{"compound": "GaAlB2N4", "space_group": "Cm", "system": "-1.5% uniaxial strain along [001]", "method": "DFT (PBEsol)", "static dielectric constant ε_0": 10.4}
{"compound": "G-phase Ta₆Ni₁₆Si₇", "method": "DFT (PBE)", "V/N [Å³ per atom]": 12.2}